Calculated properties

Cl-covered Si(001)-2×1, strained by −3.0% in its plane, reaction H(g) + Cl* → HCl(g) (abstraction by a radical) at a surface Si atom, 2.22 nm² cell
functional: rev-vdW-DF2//r²SCAN+rVV10
remark: r2SCAN+rVV10 missed its lab check on barriers
transition-state energy relative to the adsorbed state: 0.13 eV
ΔE‡ measured from the infinitely separated reactants: 0.07 eV
reverse barrier from the adsorbed products: 0.81 eV
energetic span of the reaction path, desorption included (largest rise from any state to a later one): 0.22 eV